{"compound": "the reaction SiHCl* → SiCl* + H* on Rh(100)", "method": "harmonic transition-state theory on r2SCAN+rVV10//rev-vdW-DF2", "remark": "the same calculation in rev-vdW-DF2 missed its lab check on barriers; the saddle is mainly another motion than the bond's breaking", "log₁₀ of the forward rate constant k_f (s⁻¹) at 200 °C": 8.6, "log₁₀ of the forward rate constant k_f (s⁻¹) at 300 °C": 9.3, "log₁₀ of the forward rate constant k_f (s⁻¹) at 400 °C": 9.8, "common logarithm of the rate constant of the back reaction in s⁻¹ per site, at 300 °C and unit coverages": -2.8}
{"compound": "reaction HfH(NH2)(Cp)* → HfH(NH2)* + (Cp)* on Hf/N-terminated HfN(100)", "method": "harmonic transition-state theory on r2SCAN+rVV10//rev-vdW-DF2", "remark": "the same calculation in rev-vdW-DF2 missed its lab check on barriers; a much lower path may exist; DFT didn't follow the whole path", "log₁₀ of the forward rate constant k_f (s⁻¹) at 200 °C": -3.2, "log₁₀ of the forward rate constant k_f (s⁻¹) at 300 °C": -0.3, "log₁₀ of the forward rate constant k_f (s⁻¹) at 400 °C": 1.7, "common logarithm of the rate constant of the back reaction in s⁻¹ per site, at 300 °C and unit coverages": 6.4}
{"compound": "the reaction Si2Cl6* → 2 SiCl3* on Ni/Si-terminated NiSi(111) precovered with 1.9 (EtCp) per nm²", "system": "1.54 nm² cell", "method": "harmonic transition-state theory on rev-vdW-DF2", "remark": "this method missed its lab check on clean surfaces' barriers; a lower path, on which other bonds change too, may exist; no saddle, and the path may rise further; may be too fast, as any rise to the separated fragments isn't counted", "log₁₀ of the forward rate constant k_f (s⁻¹) at 200 °C": 2.5, "log₁₀ of the forward rate constant k_f (s⁻¹) at 300 °C": 4.6, "log₁₀ of the forward rate constant k_f (s⁻¹) at 400 °C": 6.0, "log10(reaction probability per collision from the gas) at 300 °C, site blocking by the layer ignored": -7.5}
{"compound": "reaction MoO(acac)2(OH)* + H* → MoO(acac)2* + H2O* on Mo(111)", "system": "acac: acetylacetonate", "method": "harmonic transition-state theory on rev-vdW-DF2", "remark": "this method missed its lab check on barriers; close to its periodic image, so may depend on the cell's size; the barrier may be far too high, as the path may not begin at the reactant's lowest pose; only an estimate, as no saddle converged", "base-10 logarithm of the per-site forward rate constant in s⁻¹ at 200 °C and unit coverages": -17.4, "base-10 logarithm of the per-site forward rate constant in s⁻¹ at 300 °C and unit coverages": -12.1, "base-10 logarithm of the per-site forward rate constant in s⁻¹ at 400 °C and unit coverages": -8.3}
{"compound": "reaction Ru(dmbd)(CO)3* + O* → Ru(CH3C(CH2)C(CH2)CH2)(CO)3* + OH* on Ru(10-15)", "system": "dmbd: 2,3-dimethylbutadiene", "method": "harmonic transition-state theory on optB88-vdW//rev-vdW-DF2", "remark": "the same calculation in rev-vdW-DF2 missed its lab check on barriers", "base-10 logarithm of the per-site forward rate constant in s⁻¹ at 200 °C and unit coverages": -3.6, "base-10 logarithm of the per-site forward rate constant in s⁻¹ at 300 °C and unit coverages": -0.7, "base-10 logarithm of the per-site forward rate constant in s⁻¹ at 400 °C and unit coverages": 1.3, "common logarithm of the rate constant of the back reaction in s⁻¹ per site, at 300 °C and unit coverages": 1.5}
{"compound": "AlH(CH₃)₂* → Al(CH₃)₂* + H* on Al/Ni-terminated NiAl(110) with 3.2 preadsorbed PF₃ per nm²", "system": "0.94 nm² cell", "method": "harmonic transition-state theory on r2SCAN+rVV10//rev-vdW-DF2", "remark": "the same calculation in rev-vdW-DF2 missed its lab check on clean surfaces' barriers", "log₁₀ of the forward rate constant k_f (s⁻¹) at 200 °C": 12.9, "log₁₀ of the forward rate constant k_f (s⁻¹) at 300 °C": 13.0, "log₁₀ of the forward rate constant k_f (s⁻¹) at 400 °C": 13.1, "common logarithm of the rate constant of the back reaction in s⁻¹ per site, at 300 °C and unit coverages": 11.3, "log10(reaction probability per collision from the gas) at 300 °C, site blocking by the layer ignored": 0.0}
{"compound": "the reaction Al(C2H5)Cl* → AlCl* + C2H5* on Al-terminated D023-ZrAl3(110)", "method": "harmonic transition-state theory on RPBE//rev-vdW-DF2", "log₁₀ of the forward rate constant k_f (s⁻¹) at 200 °C": 7.8, "log₁₀ of the forward rate constant k_f (s⁻¹) at 300 °C": 8.6, "log₁₀ of the forward rate constant k_f (s⁻¹) at 400 °C": 9.1, "common logarithm of the rate constant of the back reaction in s⁻¹ per site, at 300 °C and unit coverages": 10.8}
{"compound": "Ir(CH₂CHCH₂)(CO)₃(ads) → Ir(CH₂CHCH)(CO)₃(ads) + H(ads) on Ir(111) at a CO precoverage of 5.6 nm⁻²", "system": "1.61 nm² cell", "method": "harmonic transition-state theory on optB88-vdW//rev-vdW-DF2", "remark": "the same calculation in rev-vdW-DF2 missed its lab check on clean surfaces' barriers; a bond is so stretched that an adsorbate may be little more than its pieces; a ligand is bound by another atom than usual; an adsorbed state may be short-lived; the barrier may be far too high, as the path may not begin at the reactant's lowest pose; may be too fast, as any rise to the separated fragments isn't counted", "log₁₀ of the forward rate constant k_f (s⁻¹) at 200 °C": 3.7, "log₁₀ of the forward rate constant k_f (s⁻¹) at 300 °C": 5.3, "log₁₀ of the forward rate constant k_f (s⁻¹) at 400 °C": 6.4}
{"compound": "surface Al(CH₃)₂ splitting into Al(CH₃) and CH₃, all adsorbed, on Al/Rh-terminated RhAl(110) precovered with 8.9 C per nm²", "system": "1.01 nm² cell", "method": "harmonic transition-state theory on optB88-vdW//rev-vdW-DF2", "remark": "the same calculation in rev-vdW-DF2 missed its lab check on clean surfaces' barriers; the surface itself rearranges; the layer rearranges into a lower form than its reference; the layer has a lower arrangement that the search missed; counts from the reactant's rearranged layer; the top may be too high, as its layer is in a higher form than the reactant's; may include a further rebuilding of the surface; the layer is metastable; no saddle, and the path may rise further", "log₁₀ of the forward rate constant k_f (s⁻¹) at 200 °C": 10.5, "log₁₀ of the forward rate constant k_f (s⁻¹) at 300 °C": 11.1, "log₁₀ of the forward rate constant k_f (s⁻¹) at 400 °C": 11.5, "common logarithm of the rate constant of the back reaction in s⁻¹ per site, at 300 °C and unit coverages": 5.6}
{"compound": "reaction Al(N(CH3)2)(Cp)* → Al(Cp)* + N(CH3)2* on Al/Cu-terminated θ-CuAl2(101)", "method": "harmonic transition-state theory on optB88-vdW//rev-vdW-DF2", "remark": "the same calculation in rev-vdW-DF2 missed its lab check on barriers", "log₁₀ of the forward rate constant k_f (s⁻¹) at 200 °C": 8.6, "log₁₀ of the forward rate constant k_f (s⁻¹) at 300 °C": 9.4, "log₁₀ of the forward rate constant k_f (s⁻¹) at 400 °C": 10.0, "common logarithm of the rate constant of the back reaction in s⁻¹ per site, at 300 °C and unit coverages": 10.1}
{"compound": "surface reaction cyclo[CH(SiH₂)CHCHCHCH]* → (C5H5)* + SiH₂* over the Si-terminated (110) plane of Mo₅Si₃", "method": "harmonic transition-state theory on RPBE//rev-vdW-DF2", "log₁₀ of the forward rate constant k_f (s⁻¹) at 200 °C": 3.6, "log₁₀ of the forward rate constant k_f (s⁻¹) at 300 °C": 5.4, "log₁₀ of the forward rate constant k_f (s⁻¹) at 400 °C": 6.7, "common logarithm of the rate constant of the back reaction in s⁻¹ per site, at 300 °C and unit coverages": 8.9}
{"compound": "reaction Co(iPr-dad)2* → Co(iPr-dad)* + iPr-dad* on Co/Si-terminated CoSi(100) precovered with 15.4 Si per nm²", "system": "1.56 nm² cell, iPr-dad: 1,4-diisopropyl-1,4-diazabutadiene", "method": "harmonic transition-state theory on rev-vdW-DF2", "remark": "this method missed its lab check on clean surfaces' barriers; the surface itself rearranges; an adsorbed state may be short-lived; the barrier may be far too high, as the path may not begin at the reactant's lowest pose; the layer is metastable; only an estimate, as no saddle converged", "log₁₀ of the forward rate constant k_f (s⁻¹) at 200 °C": 6.3, "log₁₀ of the forward rate constant k_f (s⁻¹) at 300 °C": 7.2, "log₁₀ of the forward rate constant k_f (s⁻¹) at 400 °C": 7.8}
{"compound": "reaction Ti(CH3CH(CH3)O)4* → Ti(CH3CH(CH3)O)3* + CH3CH(CH3)O* on Si/Ti-terminated C54-TiSi2(131) (axes a < b < c)", "method": "harmonic transition-state theory on r2SCAN+rVV10//rev-vdW-DF2", "remark": "the same calculation in rev-vdW-DF2 missed its lab check on barriers; the barrier may be too low, as DFT didn't follow the whole path", "log₁₀ of the forward rate constant k_f (s⁻¹) at 200 °C": 10.5, "log₁₀ of the forward rate constant k_f (s⁻¹) at 300 °C": 10.9, "log₁₀ of the forward rate constant k_f (s⁻¹) at 400 °C": 11.2, "common logarithm of the rate constant of the back reaction in s⁻¹ per site, at 300 °C and unit coverages": -2.6, "log10 of the reactive sticking probability at 300 °C": 0.0}
{"compound": "H elimination from adsorbed SiHBr to adsorbed SiBr on Si-terminated ZrSi₂(021) (lattice axes c < a < b)", "method": "harmonic transition-state theory on r2SCAN+rVV10//rev-vdW-DF2", "remark": "the same calculation in rev-vdW-DF2 missed its lab check on barriers", "log₁₀ of the forward rate constant k_f (s⁻¹) at 200 °C": 10.4, "log₁₀ of the forward rate constant k_f (s⁻¹) at 300 °C": 10.8, "log₁₀ of the forward rate constant k_f (s⁻¹) at 400 °C": 11.1, "common logarithm of the rate constant of the back reaction in s⁻¹ per site, at 300 °C and unit coverages": 4.9}
{"compound": "dissociation of adsorbed CHC into adsorbed C2 and H on the Al/Ru-terminated RuAl(110) surface", "method": "harmonic transition-state theory on optB88-vdW//rev-vdW-DF2", "remark": "the same calculation in rev-vdW-DF2 missed its lab check on barriers", "log₁₀ of the forward rate constant k_f (s⁻¹) at 200 °C": 1.6, "log₁₀ of the forward rate constant k_f (s⁻¹) at 300 °C": 3.7, "log₁₀ of the forward rate constant k_f (s⁻¹) at 400 °C": 5.2, "common logarithm of the rate constant of the back reaction in s⁻¹ per site, at 300 °C and unit coverages": 5.5}
{"compound": "bond cleavage in adsorbed MoO₂Br₂ yielding MoOBr₂* + O* on the Mo/Si termination of tetragonal MoSi₂(110)", "method": "harmonic transition-state theory on r2SCAN+rVV10//rev-vdW-DF2", "remark": "the same calculation in rev-vdW-DF2 missed its lab check on barriers; it probably has a faster way to split; no saddle, as the path falls straight to the products", "log₁₀ of the forward rate constant k_f (s⁻¹) at 200 °C": 12.1, "log₁₀ of the forward rate constant k_f (s⁻¹) at 300 °C": 12.2, "log₁₀ of the forward rate constant k_f (s⁻¹) at 400 °C": 12.3, "common logarithm of the rate constant of the back reaction in s⁻¹ per site, at 300 °C and unit coverages": 8.4, "log10 of the reactive sticking probability at 300 °C": 0.0}
{"compound": "the reaction NH2N* → NH2* + N* on Pt(111)", "method": "harmonic transition-state theory on r2SCAN+rVV10//rev-vdW-DF2", "remark": "the same calculation in rev-vdW-DF2 missed its lab check on barriers", "log₁₀ of the forward rate constant k_f (s⁻¹) at 200 °C": 1.6, "log₁₀ of the forward rate constant k_f (s⁻¹) at 300 °C": 3.6, "log₁₀ of the forward rate constant k_f (s⁻¹) at 400 °C": 5.0, "common logarithm of the rate constant of the back reaction in s⁻¹ per site, at 300 °C and unit coverages": -2.2}
{"compound": "Co(CH₂CHCH₂)(CO)₃* dissociation to Co(CO)₃* and CH₂CHCH₂* on Si-precovered, Si-terminated CoSi₂(111) (16.1 added atoms/nm²)", "system": "1.49 nm² cell", "method": "harmonic transition-state theory on rev-vdW-DF2", "remark": "this method missed its lab check on clean surfaces' barriers; may be too fast, as any rise to the separated fragments isn't counted", "log₁₀ of the forward rate constant k_f (s⁻¹) at 200 °C": 1.0, "log₁₀ of the forward rate constant k_f (s⁻¹) at 300 °C": 3.2, "log₁₀ of the forward rate constant k_f (s⁻¹) at 400 °C": 4.7, "log10 of the reactive sticking probability at 300 °C": -7.0}
{"compound": "the reaction H2* → 2 H* on Al-terminated Al3Ta(110) precovered with 3.6 N(CH3)2 per nm²", "system": "1.4 nm² cell", "method": "harmonic transition-state theory on rev-vdW-DF2", "remark": "this method missed its lab check on clean surfaces' barriers; the saddle is mainly another motion than the bond's breaking", "log₁₀ of the forward rate constant k_f (s⁻¹) at 200 °C": 1.1, "log₁₀ of the forward rate constant k_f (s⁻¹) at 300 °C": 2.7, "log₁₀ of the forward rate constant k_f (s⁻¹) at 400 °C": 3.9, "common logarithm of the rate constant of the back reaction in s⁻¹ per site, at 300 °C and unit coverages": 0.3, "log10(reaction probability per collision from the gas) at 300 °C, site blocking by the layer ignored": -9.1}